Computed values

We ran PET-OMat-S (machine-learned potential) on ordered CoNiAl0.5In1.5 [I4mm, tetragonal] and found that its S-wave velocity of the polycrystalline material is 2.032 km/s and its Debye temperature from elastic constants is 279.1 K.